[PBE0-D3(BJ)//ωB97X-D3(BJ)] dissociative electron capture by gaseous WO2H to give WO2 + H⁻ (remark: not checked against measurements): thermochemical threshold energy at 0 K = 2.69 eV
[PBE0-D3(BJ)//ωB97X-D3(BJ)] O atom elimination from ReOBr upon gas-phase electron capture to leave the ReBr⁻ anion (remark: not checked against measurements; includes a large, rough spin-orbit shift): thermochemical threshold energy at 0 K = 4.86 eV